Computed values

Task: estimate the GGA-PBEsol result for a (110) slab of GaSnTe2 [P4/mmm, No. 123] (15.2 Å thick film).
Answer: density of states N(E) averaged over approximately EF ± 0.2 eV 0.486 states/eV per atom